Lu₂In₂Te₃Se in R3m, #160, temperature: 1200
functional: PET-MAD, by classical dynamics at 300 K
linear thermal expansion coefficient at room temperature from molecular dynamics with a universal interatomic potential: 24.0 ppm/°C